Calculated properties

Calculations on gaseous CFBr2I (name: dibromofluoroiodomethane) with binary-encounter-Bethe (BEB) theory on Hartree-Fock orbitals with an ωB97M-V threshold (remark: this method missed its lab check) yield a peak total electron-impact ionisation cross-section of 14.6 Å².

With binary-encounter-Bethe (BEB) theory on G0W0 levels//ωB97X-D3(BJ), we obtain for gaseous AsMe2(OSiMe3) (name: dimethyl(trimethylsiloxy)arsine) (remark: this method missed its lab check) a peak total electron-impact ionisation cross-section of 25.3 Å².

Calculations on gaseous GeMe3(OPh) (name: trimethyl(phenoxy)germane) with binary-encounter-Bethe (BEB) theory on Hartree-Fock orbitals with an ωB97M-V threshold (remark: this method missed its lab check) yield a peak total electron-impact ionisation cross-section of 25.4 Å².

With binary-encounter-Bethe (BEB) theory on G0W0 levels//ωB97X-D3(BJ), we obtain for gaseous Al(O)H (name: hydridooxoaluminium) (remark: this method missed its lab check) a peak total electron-impact ionisation cross-section of 5.72 Å².

Calculations on gaseous HfH2F (name: fluorodihydridohafnium) with binary-encounter-Bethe (BEB) theory on G0W0 levels//ωB97X-D3(BJ) (remark: not checked against measurements; a structure keeps a stray imaginary mode) yield a peak total electron-impact ionisation cross-section of 7.06 Å² and an electron ionization (EI) cross-section peak energy of 70 eV.

With binary-encounter-Bethe (BEB) theory on Hartree-Fock orbitals with an ωB97M-V threshold, we obtain for gaseous AsH2Ph (name: phenylarsine) (remark: this method missed its lab check) a peak total electron-impact ionisation cross-section of 17.1 Å².

With binary-encounter-Bethe (BEB) theory on Hartree-Fock orbitals with an ωB97M-V threshold, we obtain for gaseous CCl2I2 (name: dichlorodiiodomethane) (remark: this method missed its lab check) a peak total electron-impact ionisation cross-section of 17.6 Å².

Calculations on gaseous RhS (name: rhodium monosulfide) with binary-encounter-Bethe (BEB) theory on G0W0 levels//ωB97X-D3(BJ) (remark: not checked against measurements) yield a peak total electron-impact ionisation cross-section of 11.5 Å² and an electron ionization (EI) cross-section peak energy of 66 eV.

Calculations on gaseous W(O)H (name: hydridooxotungsten) with binary-encounter-Bethe (BEB) theory on G0W0 levels//ωB97X-D3(BJ) (remark: not checked against measurements) yield a peak total electron-impact ionisation cross-section of 7.75 Å² and an electron ionization (EI) cross-section peak energy of 72 eV.

With binary-encounter-Bethe (BEB) theory on Hartree-Fock orbitals with an ωB97M-V threshold, we obtain for gaseous V(SMe)4 (name: tetrakis(methanethiolato)vanadium) (remark: not checked against measurements; its ionization threshold is unsure) a peak total electron-impact ionisation cross-section of 29.3 Å² and an electron ionization (EI) cross-section peak energy of 68 eV.

With binary-encounter-Bethe (BEB) theory on G0W0 levels//ωB97X-D3(BJ), we obtain for gaseous In(MeCp)Me (name: methyl(methylcyclopentadienyl)indium) (remark: this method missed its lab check) a peak total electron-impact ionisation cross-section of 23.8 Å².

Calculations on gaseous SeHBr (name: bromohydridoselenium) with binary-encounter-Bethe (BEB) theory on G0W0 levels//ωB97X-D3(BJ) (remark: this method missed its lab check) yield a peak total electron-impact ionisation cross-section of 9.23 Å².

Calculations on gaseous IrCp(vtms) (name: (cyclopentadienyl)(vinyltrimethylsilane)iridium) with binary-encounter-Bethe (BEB) theory on G0W0 levels//ωB97X-D3(BJ) (remark: not checked against measurements) yield a peak total electron-impact ionisation cross-section of 40.5 Å² and an electron ionization (EI) cross-section peak energy of 68 eV.

With binary-encounter-Bethe (BEB) theory on G0W0 levels//ωB97X-D3(BJ), we obtain for gaseous W(CO)(N2) (name: carbonyl(dinitrogen)tungsten) (remark: not checked against measurements; a ground state's spin is unsure) a peak total electron-impact ionisation cross-section of 14.0 Å² and an electron ionization (EI) cross-section peak energy of 70 eV.

Calculations on gaseous MoCp2(OMe)2 (name: bis(cyclopentadienyl)dimethoxomolybdenum) with binary-encounter-Bethe (BEB) theory on G0W0 levels//ωB97X-D3(BJ) (remark: not checked against measurements) yield a peak total electron-impact ionisation cross-section of 42.0 Å² and an electron ionization (EI) cross-section peak energy of 72 eV.

Calculations on gaseous BH(NMe3) (name: hydrido(trimethylamine)boron) with binary-encounter-Bethe (BEB) theory on G0W0 levels//ωB97X-D3(BJ) (remark: this method missed its lab check; a ground state's spin is unsure) yield a peak total electron-impact ionisation cross-section of 14.8 Å².

With binary-encounter-Bethe (BEB) theory on G0W0 levels//ωB97X-D3(BJ), we obtain for gaseous CoOF (name: fluorooxocobalt) (remark: not checked against measurements) a peak total electron-impact ionisation cross-section of 6.23 Å² and an electron ionization (EI) cross-section peak energy of 115 eV.

Calculations on gaseous WCl5(NEt2) (name: pentachloro(diethylamido)tungsten) with binary-encounter-Bethe (BEB) theory on G0W0 levels//ωB97X-D3(BJ) (remark: not checked against measurements) yield a peak total electron-impact ionisation cross-section of 36.6 Å² and an electron ionization (EI) cross-section peak energy of 70 eV.

With binary-encounter-Bethe (BEB) theory on G0W0 levels//ωB97X-D3(BJ), we obtain for gaseous Sb(OEt) (name: ethoxoantimony) (remark: this method missed its lab check) a peak total electron-impact ionisation cross-section of 12.5 Å².

Calculations on gaseous GeMe(OH)3 (name: trihydroxy(methyl)germane) with binary-encounter-Bethe (BEB) theory on Hartree-Fock orbitals with an ωB97M-V threshold (remark: this method missed its lab check) yield a peak total electron-impact ionisation cross-section of 10.6 Å².

Calculations on gaseous In(O)H (name: hydridooxoindium) with binary-encounter-Bethe (BEB) theory on Hartree-Fock orbitals with an ωB97M-V threshold (remark: this method missed its lab check) yield a peak total electron-impact ionisation cross-section of 6.77 Å².

Calculations on gaseous Ru(acac)2(cod) (name: bis(acetylacetonato)(1,5-cyclooctadiene)ruthenium) with binary-encounter-Bethe (BEB) theory on Hartree-Fock orbitals with an ωB97M-V threshold (remark: not checked against measurements) yield a peak total electron-impact ionisation cross-section of 52.6 Å² and an electron ionization (EI) cross-section peak energy of 80 eV.

With binary-encounter-Bethe (BEB) theory on G0W0 levels//ωB97X-D3(BJ), we obtain for gaseous ZrF4(C2H4) (name: (ethylene)tetrafluorozirconium) (remark: not checked against measurements) a peak total electron-impact ionisation cross-section of 13.4 Å² and an electron ionization (EI) cross-section peak energy of 100 eV.

Calculations on gaseous Co(CF3)(CO)4 (name: tetracarbonyl(trifluoromethyl)cobalt) with binary-encounter-Bethe (BEB) theory on Hartree-Fock orbitals with an ωB97M-V threshold (remark: not checked against measurements; its ionization threshold is unsure) yield a peak total electron-impact ionisation cross-section of 16.9 Å² and an electron ionization (EI) cross-section peak energy of 114 eV.

With binary-encounter-Bethe (BEB) theory on Hartree-Fock orbitals with an ωB97M-V threshold, we obtain for gaseous Al(OAc)2 (name: bis(acetato)aluminium) (remark: this method missed its lab check) a peak total electron-impact ionisation cross-section of 15.7 Å².

Calculations on gaseous GeBrI2 (name: bromodiiodogermyl radical) with binary-encounter-Bethe (BEB) theory on Hartree-Fock orbitals with an ωB97M-V threshold (remark: this method missed its lab check) yield a peak total electron-impact ionisation cross-section of 17.3 Å².

Calculations on gaseous ZnMe(SiCl3) (name: methyl(trichlorosilyl)zinc) with binary-encounter-Bethe (BEB) theory on G0W0 levels//ωB97X-D3(BJ) (remark: this method missed its lab check) yield a peak total electron-impact ionisation cross-section of 19.2 Å².

With binary-encounter-Bethe (BEB) theory on Hartree-Fock orbitals with an ωB97M-V threshold, we obtain for gaseous Si(NH2)(NMe2)3 (name: aminotris(dimethylamino)silane) (remark: this method missed its lab check) a peak total electron-impact ionisation cross-section of 28.4 Å².

Calculations on gaseous YHEt2 (name: diethylhydridoyttrium) with binary-encounter-Bethe (BEB) theory on G0W0 levels//ωB97X-D3(BJ) (remark: not checked against measurements) yield a peak total electron-impact ionisation cross-section of 18.6 Å² and an electron ionization (EI) cross-section peak energy of 66 eV.

Calculations on gaseous HfCl4(PH3) (name: tetrachloro(phosphine)hafnium) with binary-encounter-Bethe (BEB) theory on G0W0 levels//ωB97X-D3(BJ) (remark: not checked against measurements) yield a peak total electron-impact ionisation cross-section of 22.6 Å² and an electron ionization (EI) cross-section peak energy of 66 eV.

Calculations on gaseous B2Cl4 (name: diboron tetrachloride) with binary-encounter-Bethe (BEB) theory on Hartree-Fock orbitals with an ωB97M-V threshold (remark: this method missed its lab check) yield a peak total electron-impact ionisation cross-section of 14.9 Å².

Calculations on gaseous InCl3(NMe3) (name: trichloro(trimethylamine)indium) with binary-encounter-Bethe (BEB) theory on G0W0 levels//ωB97X-D3(BJ) (remark: this method missed its lab check) yield a peak total electron-impact ionisation cross-section of 25.0 Å².